Calculated properties

## hcp Ru
DFT (r2SCAN) results
K_0: 340 GPa
experimental value: bulk modulus 320.8 GPa (298 K, isothermal)

## monoclinic Na3MoF6 in P21/c, No. 14
DFT (r2SCAN) results
K_0: 49 GPa

## rhombohedral ScOBr in R-3m, No. 166
r²SCAN+D4 results
K_0: 42 GPa

## Be3As4Se in P-4m2
DFT (r2SCAN) results
K_0: 78 GPa

## cubic ZrOsTe in F-43m, No. 216
DFT (r2SCAN) results
K_0: 161 GPa

## trigonal Al3CrO6 in P-31c, No. 163
r²SCAN+U results
K_0: 245 GPa

## Mg2FeO3(OH)2 in P63/mmc
r²SCAN+rVV10 results
K_0: 94 GPa

## rhombohedral MgCoMnAlO6 in R-3, No. 148
DFT (r2SCAN) results
K_0: 228 GPa

## triclinic CdMn2UO6 in P1, No. 1
r²SCAN+U+rVV10 results
K_0: 92 GPa

## monoclinic NiSbAs in Cc, No. 9
DFT (r2SCAN) results
K_0: 72 GPa

## Ti17CrO3 in R3m
DFT (PBEsol) results
K_0: 138 GPa

## rhombohedral Fe2AlMoO6 in R3, No. 146
r²SCAN+U results
K_0: 221 GPa

## Lu2FeCoC2 in Pmmm
DFT (PBEsol) results
K_0: 150 GPa

## BaTeSe2 in P-421m
r²SCAN+rVV10 results
K_0: 36 GPa

## monoclinic Rb3UTe4 in P2/c, No. 13
r²SCAN+rVV10 results
K_0: 19 GPa

## cubic CaY2O4 in Fd-3m, No. 227
DFT (r2SCAN) results
K_0: 120 GPa